First-principles data

Crystal, Space group, Theory, Atomic volume [Å3/atom]
PdGeS, Pmn2_1, r2SCAN+rVV10, 17.5
LiLaH3, Pm-3m, GGA-PBE, 10.8